Computed values

formula; space group; theory; heat of formation [eV atom⁻¹]
NaInSnS4; P4122; r2SCAN; -0.81